{"formula": "ordered Ge₀.₅SiSn₀.₅C", "sg": "Cm", "case": "(010) face, 3.4 Å thick film", "xc": "GGA-PBEsol", "VBM depth below vacuum [eV]": 5.05}
{"formula": "Sr₂ScVO₆", "sg": "I4/m", "case": "(100) face, 11.1 Å thick film", "xc": "GGA-PBEsol", "VBM depth below vacuum [eV]": 6.10}